r2SCAN meta-GGA gives the oxygen vacancy with added NH near the interface of orthorhombic HfO2(100) on amorphous SiO2 (0.7 Å from interface 1, on the orthorhombic HfO2 side) (remark: one site in one model; a metastable level in HSE06; the passivant doesn't stay bonded at the defect; includes a wider rearrangement of the stack; its depth differs with its charge; the same calculation in HSE06 missed its lab check) a trap energy above the o-HfO2 valence band maximum, +5/+4 transition of 0.74 eV.